Calculated properties

## elementary step Mo(C2H5)Cl3* + * → MoCl3* + C2H5* on Mo(110)
harmonic transition-state theory on optB88-vdW//rev-vdW-DF2 results
remark: the same calculation in rev-vdW-DF2 missed its lab check on barriers; only an estimate, as no saddle converged
base-10 logarithm of the per-site reverse rate constant in s⁻¹ at 300 °C and unit coverages: 13.1

## (100)-oriented β-ZrF4 surface, reaction Zr* + 4 F* + 2 NH3(g) → Zr vacancy + ZrF4(NH3)2(g) at a top Zr atom (originally bonded to 6 F), lateral cell area of 1.54 nm²
r2SCAN+rVV10 results
remark: not checked against measurements
total reaction energy per atom removed: 1.53 eV

## Ca-Hf co-doped wurtzite AlN with 25% Ca and 25% Hf on the cation sites, cell and ions relaxed to zero stress, single Al24Ca12Hf12N48 SQS cell
PBEsol results
clamped static relative permittivity perpendicular to the c axis: 10.96
ε_33^S (static): 15.21

## oxygen-deficient La-doped rutile TiO2 (2 Ti-site La and 1 O vacancy in 8 f.u.), single-domain (001) film at 0 K, biaxial strain of +2%, lowest-energy atomic arrangement found, space group P1, ideal rutile basis with a ≤ b, constant-strain values
PBEsol results
remark: the same calculation in r2SCAN+rVV10 missed its lab check; the rutile cell is partly reconstructed; the cell is polar, so this may be a frozen ferroelectric's response; undoped rutile TiO2 comes out much too soft
directionally averaged static relative permittivity ε_r: 32.5
total (electronic + ionic) out-of-plane dielectric constant: 33.2
static k-value in the a direction: 31.4
static relative permittivity along the b axis: 32.6
static permittivity parallel to the c axis: 33.6

## pristine Cu(111), tetrakis(ethylmethylamido)hafnium adsorbed, lateral cell area: 1.48 nm²
optB88-vdW//r2SCAN+rVV10 results
remark: not checked against measurements
molecular adsorption energy (negative if bound): -1.54 eV

## amorphous Al2O3 with 7.2 OH per nm², reaction [C6H5N]H* + HfCl4 → [C6H5N]HfCl3* + HCl at a full inhibitor layer of aniline (bound by aniline + OH* → C6H6N* + H2O; 4.5 per nm²), less one molecule per cell,, 1.11 nm² cell, gas at 10 Pa
transition-state theory on HSE06-D3(BJ)//r2SCAN+rVV10 results
remark: not checked against measurements; one patch of a glass that a learned potential made; the slab has a lower form; with estimated vibrations
log10 of the net turnover frequency in s⁻¹ at 150 °C, neglecting competing reactions: -8.0
log10 of the net turnover frequency in s⁻¹ at 250 °C, neglecting competing reactions: -4.0
log10 of the net turnover frequency in s⁻¹ at 350 °C, neglecting competing reactions: -1.4

## the gas-phase dissociation S(OH)(OEt) → S(OH) + OEt
r2SCAN-D4//ωB97X-D3(BJ) results
remark: not checked against measurements; a structure keeps a stray imaginary mode
D_0: 2.53 eV

## Ti-doped tetragonal Hf0.5Zr0.5O2 (P42/nmc) with 18.8% of the cation sites substituted, cell and ions relaxed to zero stress, single Hf13Zr13Ti6O64 SQS cell
r2SCAN+rVV10 results
remark: the tetragonal cell is distorted, and is tetragonal only on average
CN_eff(O): 3.0
mean bond length at O sites: 2.079 Å

## atomic Cu adsorbed on Al-terminated θ-CuAl2(001)
rev-vdW-DF2 results
remark: this method missed its lab check; the surface itself rearranges
formation energy with solid elemental Cu as reference: 0.40 eV

## m-hafnium oxide, interstitial Ti, M_tot = 1 μ_B at q = +3, M_tot = 0 μ_B at q = +2
HSE06 results
remark: the spin is unsure; such values missed their lab check
full width at half maximum of the emission band at 0 K for electron capture at charge +3: 0.48 eV

## an isolated pair of neutral Cs and Hf atoms, lowest electronic state found, positive if the Hf end is positive
scalar-relativistic r2SCAN results
permanent dipole moment (PDM) at R = 0.4 Å: 1.16 D
permanent dipole moment (PDM) at R = 0.45 Å: 4.31 D
permanent dipole moment (PDM) at R = 0.5 Å: 2.16 D
permanent dipole moment (PDM) at R = 0.6 Å: -2.70 D
permanent dipole moment (PDM) at R = 0.7 Å: -4.71 D
permanent dipole moment (PDM) at R = 0.8 Å: -5.67 D

## Ge–Ge oxidation by HOCl(aq) in the GeH2(GeH3)-GeH3 cluster model of Ge, concerted oxidation with 3 additional explicit waters, etchant concentration 1 mol L⁻¹
ωB97M-V/C-PCM//B3LYP-D4 results
remark: this method missed its lab check; the change with temperature is unreliable; B3LYP-D4 and ωB97M-V disagree, so the saddle may be misplaced; ωB97M-V's barriers for Ge and SiGe are far above those from measured etch rates
log10 of the pseudo-first-order Eyring rate constant per bond in s⁻¹ at 80 °C and 1 mol/L etchant: -11.4

## α-cristobalite SiO2(101) with 4.9 single silanols per nm², N atom (in C12H31AlN3; bonded to 2 C and Al; accepting an H bond from O) of reacted Al(NEt2)3 (turned into C12H31AlN3 (with H from the slab, on O)), coverage 0.61 per nm²
r2SCAN ΔSCF on r2SCAN+rVV10 geometries results
remark: not checked against measurements; other products may be lower
core-level N 1s binding-energy shift (relative to N bonded to 2 C and Al in gaseous Al(NEt2)3): 0.48 eV
initial-state part of the N 1s shift (relative to N bonded to 2 C and Al in gaseous Al(NEt2)3): 1.03 eV
final-state (screening) part of the N 1s shift (relative to N bonded to 2 C and Al in gaseous Al(NEt2)3): -0.55 eV

## amorphous indium gallium zinc oxide with an atomic ratio of In:Ga:Zn = 5:1:3, O atom (bonded to 4 In; 3.45 Å from the defect) at interstitial H (charge +1; as a hydroxyl; nearest metals Zn at 2.4 Å, In at 2.5 Å, In at 2.8 Å, In at 3.0 Å and In at 3.1 Å)
r2SCAN results
remark: such values missed their lab check; a learned potential made the glass; the sign means little, as η is near 1
C_Q(¹⁷O): 2.27 MHz
η_Q: 1

## the gas-phase reaction ZrCl3(NEt2) → ZrCl3(NHEt) + C2H4
PBE0-D3(BJ) results
transition-state imaginary wavenumber (magnitude): 1707 cm^-1
d_TS(C-H), breaking bond: 1.292 Å
d_TS(N-C), breaking bond: 2.274 Å
internuclear distance of the partially formed N-H bond in the activated complex: 1.528 Å

## reaction Ta(CO)* → Ta* + CO* on Si-terminated TaSi2(10-12)
RPBE//rev-vdW-DF2 results
remark: the surface itself rearranges
activation barrier relative to the adsorbed reactant: 0.97 eV

## elementary step CCHC(O)CHC* + * → CCHCO* + CHC* on Rh(211)
optB88-vdW//rev-vdW-DF2 results
remark: not checked against measurements
reaction energy relative to isolated adsorbed species, without coadsorbate interactions: -0.57 eV

## BaAs3 (#12), DFT structure at the r2SCAN level, a axis longest and c shortest
PBEsol + Boltzmann transport with a constant mean free path results
remark: the same calculation in r2SCAN missed its lab check; without dispersion, so weakly bound layers or chains may lie too far apart; it has a gap, or nearly one, in some functional, so may be no metal; so anisotropic that a polycrystal's value can lie far from the mean
effective carrier density derived from the magnitude of the averaged Hall coefficient at 295 K: 0.177 ×10²² cm⁻³
Hall mobility per nm of mean free path at 295 K: 2.59 cm² V⁻¹ s⁻¹

## P21/c ZrO2 with 3.12% of the cations replaced by Sr, charge-balanced by O vacancies at 1.56% site concentration, -2% biaxial strain relative to the polar phase's (001) plane, lowest-energy orientation for this phase, one Zr31SrO63 SQS cell
LDA results
remark: not checked against measurements
calculated band gap E_g (counting any defect levels): 3.67 eV

## clean RuAl(110) with adsorbed Cr(CO)6, coverage 1.00 per nm², reacted: split into CrC5O5 (on Al and Ru) and CO (on Al and Ru), 2 Cr-C bonds opened and 1 Cr-O bond formed
vdW-DF2 results
remark: the same calculation in r2SCAN+rVV10 missed its lab check; other products may be lower
reactive adsorption energy relative to the gas-phase molecule (negative = exothermic): -1.11 eV

## reduced-density amorphous InGaZnO4 (ρ = 5.53 g cm⁻³), H atom (of a hydroxyl; nearest O at 0.989 and 1.64 Å; its O has Zn at 1.87 Å (which has 4 O), Zn at 1.93 Å (4 O)) at interstitial H (charge +1; as a hydroxyl; nearest metals Zn at 2.4 Å, Zn at 2.5 Å, Zn at 2.7 Å, In at 3.1 Å and Ga at 3.4 Å)
HSE06 on r2SCAN geometries results
remark: such values missed their lab check, which had only other elements; a learned potential made the glass; includes a lasting rearrangement of the glass
²H quadrupole coupling constant C_Q: 0.215 MHz
η_Q: 0.08

## amorphous Ga2O3, H atom (neighbours Ga at 1.62 Å (which has 4 O), Ga at 1.96 Å (4 O); nearest O at 2.41 and 2.41 Å) at interstitial H (charge -1; as H on metal; nearest metals Ga at 1.6 Å, Ga at 2.0 Å, Ga at 2.7 Å, Ga at 2.8 Å and Ga at 3.2 Å)
LAK on r2SCAN geometries results
remark: such values missed their lab check, which had only other elements; a learned potential made the glass; usually not the lowest form at this charge
²H quadrupole coupling constant C_Q: 0.054 MHz
η_Q: 0.56

## MgO (Fm-3m), interstitial As, in the lowest form on its migration path
HSE06 results
remark: not checked against measurements
relaxation volume ΔV_rel of the -1 charge state, Fermi energy at the valence band edge: 40.4 Å^3
relaxation volume for q = -1, E_F at the CBM: 30.1 Å^3

## (001)Si/SiO2 structure (model no. 2), Si atom (bonded to 4 Si at 2.32 to 2.39 Å; 2.5 Å from the defect's centre; 1.4 Å into the Si from the interface) at an O vacancy with added H (charge 0; spin moment 1 μB; 1.1 Å into the Si from the interface) in a stack
r2SCAN ΔSCF on HSE06 geometries results
remark: atoms' shifts narrowly missed their lab check; one small model of the interface; the mean of any spin-split line; the passivant doesn't stay bonded at the defect; the frozen core made Si's shifts 12% too large in test molecules
Si 2p binding energy minus its mean over interior atoms of the silicon without the defect: -0.21 eV

## EtSH adsorbed on fluorinated rutile TiO2(110), with 5.2 terminal F and 5.2 bridging F per nm², non-dissociative adsorption, θ = 0.87 nm⁻²
r2SCAN+rVV10 results
remark: the surface is metastable, as it has a lower form
substrate deformation energy E_def,sub: 0.78 eV
adsorbate distortion energy: 0.04 eV
E_int between the deformed adsorbate and surface: -1.27 eV
E_ads,nl (nonlocal dispersion part of the adsorption energy): -0.31 eV

## dissociative electron attachment to gas-phase SnCl2(NH2) yielding Cl⁻ and SnCl(NH2)
B2GP-PLYP-D3(BJ)//ωB97X-D3(BJ) results
remark: not checked against measurements
thermodynamic energy threshold E_thr at 0 K: -1.68 eV

## Mo((CH3)3CN)2(N(CH3)2)2 adsorbed on Mo/Si-terminated tetragonal MoSi2(110)
detailed balance with unit sticking on optB88-vdW//rev-vdW-DF2 results
remark: the same calculation in rev-vdW-DF2 missed its lab check on binding energies
log₁₀ of the desorption rate coefficient in s⁻¹ at 200 °C: -10.4
log₁₀ of the desorption rate coefficient in s⁻¹ at 300 °C: -4.4
log₁₀ of the desorption rate coefficient in s⁻¹ at 400 °C: -0.1

## gas-phase dissociative electron attachment e⁻ + ReO3(OMe) → ReO3 + OCH3⁻
PBE0-D3(BJ)//ωB97X-D3(BJ) results
remark: not checked against measurements
thermodynamic energy threshold E_thr at 0 K: 2.73 eV

## gaseous CoBr(CO)3, name: bromotricarbonylcobalt
binary-encounter-Bethe (BEB) theory on Hartree-Fock orbitals with an ωB97M-V threshold results
remark: not checked against measurements; Hartree-Fock's electronic state may differ from DFT's; a ground state's spin is unsure
peak electron-impact total ionization cross section (TICS): 13.7 Å²
peak position of the electron-impact ionization cross section: 88 eV

## the gas-phase ion-pair formation e⁻ + Hnacnac → CH3NHCCHC(CH3)NCH3⁺ + CH3⁻ + e⁻, parent molecule: N,N'-dimethyl-2,4-pentanediimine (enamine)
B2GP-PLYP-D3(BJ)//ωB97X-D3(BJ) results
remark: not checked against measurements
thermodynamic energy threshold E_thr at 0 K: 10.09 eV

## gas-phase I-loss channel [MoClI]⁺ → [MoCl]⁺ + I
ωB97M-V//ωB97X-D3(BJ) results
remark: not checked against measurements; includes a large, rough spin-orbit shift
dissociation energy D_0: 2.06 eV

## amorphous indium gallium zinc oxide with an atomic ratio of In:Ga:Zn = 2:1:2, O atom (bonded to 3 In and 1 Zn; 3.23 Å from the defect) at an O vacancy (charge 0; the missing O was bonded to 1 In and 3 Zn; nearest metals Zn at 1.5 Å, Zn at 1.6 Å, In at 2.0 Å, Zn at 3.1 Å and Ga at 3.6 Å)
r2SCAN results
remark: not checked against measurements; a learned potential made the glass; with the core hole its sign may differ
initial-state O 1s core-level binding energy shift relative to the O average in the defect-free film: -0.12 eV
O 1s binding energy shift in the initial-state approximation, relative to the same atom without the defect: 0.02 eV